Simulation summary

(001) m-hafnium dioxide surface, 10.5 Å slab; r2SCAN+D3(BJ); theoretical energy band gap 4.68 eV [experiment: bulk HfO2 (monoclinic, P21/c): band gap 5.7 eV]
AuCu3-type YSn3 (Pm-3m); PBEsol; volume 25.1 Å3/atom